compound & space group & case & theory & remark & maximum site-projected spin moment [μ_B] \\
\hline
Mo1 Se2 Te2 V1 & P3m1 & - & HSE06 & - & 1.366 \\
Co3 Ge2 Ru1 Si2 Y2 & Pm & 2 + 2 superlattice & PBEsol & doubtful & 0.262 \\